According to rev-vdW-DF2, the band of the Si-H stretch of SiH bonded to three Si (one mode per cell) at the reacting site after the step N-H* + Hf(NEtMe)4 → N-Hf(NEtMe)3* + HNEtMe on Si(100)-(2×1) with 0.5 ML NH2 and 0.5 ML H (one of each on every dimer, NH2 all on one side of the row) (simulation cell of 1.2 nm²) (remark: the product may have lower forms) has a mean internuclear distance r of the bonds taking part in the stretch of 1.503 angstrom. According to DFT-PBEsol, the band of the O-H stretch of hydrogen-bonded OH bonded to two Zr (4 modes per cell) on ZrO2(001) (monoclinic, hydroxylated, 7.5 bridging OH/nm²) (simulation cell of 1.1 nm²) has a mean internuclear distance r of the bonds taking part in the stretch of 0.994 angstrom.